crystal, symmetry, system, method, remark, E_vac − EF [eV]
Pd2GaSb, Pmn21, "(100) surface, 7.5 Å film", PBEsol, -, 4.6
CoPtPdNi, P4mm, "(110) surface, 3.8 Å film", PBEsol, -, 5.2
ordered Sn0.5Ge0.5HfO3, -, "Nb dopant on a Hf site (Nb_Hf) in a sheet, sublattice concentration 1/6", optB88-vdW, doubtful, 3.5
TaP2, C2/m, "(100) surface, 3.9 Å film", PBE, -, 4.2